Calculated properties

Q: What does GGA-PBEsol give for rhombohedral HgRh3PdLa (No. 160)?
A: The calculated band gap is 0.0 eV.

Q: What does mBEEF give for the (101) surface of MoSi2-type Ti2Pd (I4/mmm) (11.8 Å film)?
A: The calculated band gap is 0.0 eV.

Q: What does r2SCAN+rVV10 give for the (10-10) hexagonal NiScLaP2 surface (No. 186) (13.8 Å film)?
A: The calculated band gap is 0.0 eV.

Q: What does GGA-PBEsol give for the (100) surface of SrPSe3 (P21/c) (11.5 Å film)?
A: The calculated band gap is 2.0 eV.

Task: estimate the WC result for monoclinic BiNa6K6Sb3 (No. 8).
Answer: calculated band gap 0.3 eV

Q: What does DFT-LDA give for the (11-20) trigonal HgCdSSe surface (No. 156) (6.3 Å film)?
A: The calculated band gap is 1.5 eV.

Task: estimate the DD-r2SCANH result for cubic CdO2.
Answer: calculated band gap 4.0 eV

Task: estimate the DD-RSH-CAM result for monoclinic BiSbGa2O6 (No. 8).
Answer: calculated band gap 4.0 eV

Task: estimate the vdW-DF3-opt1 result for orthorhombic GaZn2NO2 (No. 36).
Answer: calculated band gap 1.1 eV

Q: What does r²SCAN give for the (010) monoclinic GaZnFe4 surface (No. 12) (6.0 Å film)?
A: The calculated band gap is 0.0 eV.

Task: estimate the PBEsol0 result for monoclinic Al8PNAs2Bi2Sb2 (No. 6) (remark: doubtful: the cells may differ in a second way, such as a distortion that only some of them made, so their differences needn't come from the stated change).
Answer: calculated band gap 1.1 eV

Task: estimate the HSE result for monoclinic Mo10NbTa (No. 12).
Answer: calculated band gap 0.0 eV